DFT results

Cu2Cr3NbS8 [P2221] / DFT (r2SCAN) / largest spin moment within a sphere: 2.75 μB / best other order less best altermagnet: -15 meV per magnetic atom